Calculated properties

tetragonal Zr3Mg (I4/mmm, No. 139) was studied in DFT-PBEsol, where its density of states within about 0.2 eV of the Fermi level equals 0.777 states/eV per atom, its mean Fermi velocity equals 2.642 10⁵ m/s, its Drude plasma energy (mean over directions) equals 2.500 eV, its Drude plasma energy (in the basal plane) equals 2.597 eV, its resistivity times mean free path, ρλ (mean over directions) equals 27.17 10⁻¹⁶ Ω m² and its resistivity times mean free path, ρλ (in the basal plane) equals 25.97 10⁻¹⁶ Ω m². scheelite-type VScO4 (I41/a, No. 88) (-2% equibiaxial strain in (110)) was studied in PET-OMAD-S (machine-learned potential), where its energy relative to the unstrained cell equals 3.051 meV/atom and its mean in-plane stress, positive in tension equals -2.229 GPa.